One impact of a neutral 35 eV Ar atom on structurally rearranged model of a-Si3N4 with F and NH species (incident along the normal, on a line that passes 1.77 Å from H 0.7 Å above the top and 1.30 Å from N at the top, slab at 0 K) was studied in r²SCAN molecular dynamics (remark: one trajectory, not a mean; a learned potential made the glass), where its greatest recoil energy of any of the slab's N atoms equals 5.22 eV, its greatest recoil energy of any of the slab's F atoms equals 1.17 eV and its greatest recoil energy of any of the slab's H atoms equals 1.39 eV.